ZrGeTe [P4/nmm], (100) surface, 7.8 Å film by DFT-LDA (remark: doubtful) -> work function φ 4.55 eV